We ran DFT-PBEsol on ordered Cs0.5Rb0.5BiF4 (C2) and found that its Debye temperature from elastic constants is 233.5 K.